formula; space group; functional; elastic constant (C44) [GPa]; elastic constant (C55) [GPa]; elastic constant (C66) [GPa]; elastic constant (C14) [GPa]; elastic constant (C15) [GPa]; elastic constant (C16) [GPa]
MoCaO3; P-1; r2SCAN+U; 79.2; 64.7; 114; 3.9; -3.9; -0.8